Calculated properties

Measurements on undoped SnAg2Se3 (phase not stated) find a band gap of 0.81 eV (293 K, photoelectric measurements). Calculations on Ag-site Na (site 1 of 3) in SnAg₂Se₃ [Fdd2] (substituted fraction x = 1/8) with DFT-PBEsol yield a calculated widest gap near the Fermi level of 0.346 eV.
Calculations on SrGeF₆(110) surface [Fm3̄m] (film thickness 5.9 Å) with DFT (r2SCAN) yield an ionization potential of 8.89 eV.
Calculations on a neutral Si vacancy in YAuSi [P63mc] (24-atom cell) with DFT-PBEsol yield a density of states within about 0.4 eV of the Fermi level of 0.423 states/eV per atom.
With DFT (r2SCAN), we obtain for a neutral Y vacancy in Y2Pt9Ag [P4/mmm] (24-atom cell) a density of states within about 0.4 eV of the Fermi level of 0.833 states/eV per atom.
Calculations on K₂SbBr₅(100) surface [C2] (film thickness 11.8 Å) with DFT (LDA) yield a calculated band gap of 2.28 eV.
Calculations on the (010) surface of Ru5Pt2 [Immm] (3.8 Å film) with DFT (r2SCAN) yield a density of states within about 0.2 eV of the Fermi level of 1.545 states/eV per atom.
Calculations on Co₂IrTi₃ [P3̄m1] with DFT-PBEsol yield a transverse speed of sound in a polycrystal of 2.726 km/s and an elastic Debye temperature of 383.1 K.
With r2SCAN+SOC, we obtain for a neutral Bi-site vacancy in Bi₂Zr₆Mg [P31m] (27-atom supercell, elemental reference states) (remark: doubtful: it includes the strain energy of another functional's geometry) a formation energy of 3.79 eV.
Calculations on V4Al3 [I4/mmm] with HISS yield a calculated band gap of 0.00 eV.
With HISS, we obtain for CoRu₄Hf₅(101) surface [P4/mmm] (film thickness 9.4 Å) (remark: doubtful: it includes the strain energy of another functional's geometry) a surface energy of 2.92 J/m2.
With hybrid DFT (HSE06), we obtain for Se substituting for S in RbAuHgS2 [P-1] (1 in 12) a calculated widest gap near the Fermi level of 2.341 eV and a calculated gap between filled and empty levels of 2.341 eV.
With DFT (r2SCAN), we obtain for SnRhY₂ [P2₁/m] a volume of 24.9 Å³/atom.
With HSEsol, we obtain for AlMoHf₆(100) surface [I4/mmm] (film thickness 11.3 Å) a work function of 4.12 eV.
Calculations on Sb-site Ge (site 2 of 4) in Ga₂In₃PSb₄ [R3m] (substituted fraction x = 1/16) with DFT (r2SCAN) yield a lattice constant a of 4.394 Å, a lattice constant c of 54.68 Å, a mean distance from the doped site to its 4 nearest neighbours of 2.529 Å and a change in volume per atom of -1.446 %.
Calculations on the (11-20) surface of MgZn2O3 [P-3m1] (7.5 Å film) with optB88-vdW yield an ionization potential of 4.85 eV.
With DFT-PBEsol, we obtain for Pt-site Mo in cooperite (PtS) (substituted fraction x = 1/16) (remark: doubtful) a net spin moment of the cell of 0.328 μB and a largest spin moment on one atom of 0.170 μB.
Calculations on La-site Sr (site 1 of 2) in MnLa₄OSe₆ [P6₃mc] (substituted fraction x = 1/8) with hybrid DFT (HSE06) yield a calculated widest gap near the Fermi level of 2.321 eV, a net spin moment of the cell of 9 μB and a largest spin moment on one atom of 4.454 μB.
Calculations on Si substituting for Sn in δ-AuSn [P63/mmc] (6.25% Si) with hybrid DFT (HSE06) yield a density of states within about 0.4 eV of the Fermi level of 0.272 states/eV per atom.
Calculations on a neutral Ge-site vacancy (site 1 of 2) in SnGe₃O₈ [P2/m] (48-atom supercell, elemental reference states) with DFT (LDA) (remark: doubtful: it includes the strain energy of another functional's geometry) yield a formation energy of 12.89 eV.
Calculations on FeMn₂(100) surface [C2/m] (film thickness 8.6 Å) with MACE-MPA-0 (machine-learned potential) yield a surface energy of 2.72 J/m2.
Calculations on Bi₆Te₇S [Cm] with r2SCAN+D3(BJ) yield a density of 7.704 g/cm³, a mean distance to the nearest neighbour of 3.000 Å, a lattice constant a of 26.90 Å, a lattice constant b of 4.636 Å, a lattice constant c of 7.547 Å and a β of the conventional cell of 93.68 °.
Calculations on neutral O at an interstitial site in Sn₂Pd₆Sc [P6̄2m] (27-atom supercell, elemental reference states) with DFT (r2SCAN) yield a formation energy of -1.56 eV.
Calculations on ZnHg₅S₆ [P3m1] with hybrid DFT (HSE06) yield a calculated widest gap near the Fermi level of 0.637 eV and a calculated gap between filled and empty levels of 0.637 eV.
With DFT-PBEsol, we obtain for Pb₇S₅Se₂ [R3̄m] a calculated gap between filled and empty levels of 0.173 eV and a calculated widest gap near the Fermi level of 0.376 eV.